Computed values

With DFT (PBEsol), we obtain for Nb_Ti in L12 TiPd3 (substituted fraction x = 1/8) (remark: doubtful) a density of states within about 0.4 eV of the Fermi level of 1.048 states/eV per atom.